formula & symmetry & system & functional & volume strain ε_V [%] \\
\hline
PbCdF4 & P4/mmm, no. 123 & pressure: 15 GPa & HSE06 hybrid DFT & -12.04 \\
SrRhAg2F8 & I-4m2, no. 119 & pressure: 6 GPa & r2SCAN meta-GGA & -5.612 \\
Tl4MnSnF12 & R-3m, no. 166 & pressure: 8 GPa & DFT (PBEsol) & -18.35 \\
KMg4PAs2 & P4/mmm & at 1 GPa & HSE06 hybrid DFT & -3.293 \\